Computed values

near-interfacial H_i defect in an a-Y<sub>2</sub>O<sub>3</sub>/a-SiO<sub>2</sub> stack (on the a-SiO<sub>2</sub> side, 1.3 Å from interface 1, bonds: 1 O at charge +1, 1 Si at charge -1, Fermi level at the valence band maximum of a-Y<sub>2</sub>O<sub>3</sub>, chemical potential from H<sub>2</sub> molecules) was studied in r2SCAN meta-GGA (remark: one site in one model; includes a wider rearrangement of the stack; not converged with the cell's size; not checked against measurements), where its formation energy (q = -1) equals 2.46 eV.